Calculations on orthorhombic BiIn2Ba [Cmcm, No. 63] with r2SCAN+rVV10 (remark: elastically unstable) yield an elastic constant (C44) of -6.3 GPa, an elastic constant (C55) of 12.2 GPa and an elastic constant (C66) of 16.6 GPa.

With r²SCAN, we obtain for MgPtSi2 [P21/m] an elastic constant (C44) of 65.4 GPa, an elastic constant (C55) of 30.8 GPa, an elastic constant (C66) of 21.4 GPa, an elastic constant (C15) of -0.5 GPa, an elastic constant (C25) of 9.9 GPa and an elastic constant (C35) of 15.2 GPa.

With r²SCAN, we obtain for orthorhombic Cu3PdBa2 [Fmmm, No. 69] an elastic constant (C11) of 83.4 GPa, an elastic constant (C12) of 31.6 GPa, an elastic constant (C13) of 41.6 GPa, an elastic constant (C22) of 65.4 GPa, an elastic constant (C23) of 31.3 GPa and an elastic constant (C33) of 83.5 GPa.

Calculations on orthorhombic RbClO2 [Cmcm, No. 63] with r²SCAN yield an elastic constant (C11) of 40.4 GPa, an elastic constant (C12) of 18.7 GPa, an elastic constant (C13) of 19.9 GPa, an elastic constant (C22) of 28.1 GPa, an elastic constant (C23) of 7.3 GPa and an elastic constant (C33) of 34.9 GPa.

With r²SCAN, we obtain for orthorhombic Ti3CTe [Cmcm, No. 63] an elastic constant (C44) of 53.6 GPa, an elastic constant (C55) of 89.1 GPa and an elastic constant (C66) of 103 GPa.

With r2SCAN+U, we obtain for Mg2MnTa2O8 [C2/c] an elastic constant (C46) of 0.9 GPa.

With r²SCAN, we obtain for rhombohedral Al3LaGe3 [R-3, No. 148] an elastic constant (C11) of 135 GPa, an elastic constant (C12) of 37.2 GPa, an elastic constant (C13) of 30.6 GPa, an elastic constant (C33) of 109 GPa, an elastic constant (C44) of 36.8 GPa and an elastic constant (C14) of 1.7 GPa.

With r²SCAN, we obtain for orthorhombic Zn8Pt2Pd [Immm, No. 71] an elastic constant (C11) of 195 GPa, an elastic constant (C12) of 109 GPa, an elastic constant (C13) of 136 GPa, an elastic constant (C22) of 145 GPa, an elastic constant (C23) of 115 GPa and an elastic constant (C33) of 143 GPa.